compound & space group & functional & remark & result \\
\hline
SrMg6Al2 & P4/mmm & DFT (PBEsol) & - & heat of formation -0.07 eV/atom \\
ScInSb2Se2Te4 & Pm & rVV10 & without LO-TO splitting & maximum zone-center phonon frequency (no LO-TO splitting) 212 cm⁻¹ \\
Mo2Si & I4/mcm & r2SCAN+SOC & - & atomic volume 14.4 Å3/atom \\
Br2Cl2Cs2InK & P2/m & DFT (PBEsol) & - & polycrystalline shear modulus in the Voigt-Reuss-Hill approximation 6.65 GPa; aggregate Young's modulus Y (VRH) 17.54 GPa; ω_max(Γ) of the simulation cell 127.1 cm⁻¹; VRH Poisson's ratio 0.318; longitudinal sound velocity vl (polycrystalline) 2.650 km s⁻¹; polycrystalline transverse sound velocity 1.369 km s⁻¹ \\